Calculated properties

Formula; Space group; System; Theory; Volume [Å³ per atom]
trigonal SrMg5P4; P-3m1; -; DFT (PBEsol); 20.9
monoclinic SrTaP2O8; C2/m; (001) in-plane biaxial strain of -1%; HSE06 hybrid DFT; 13.7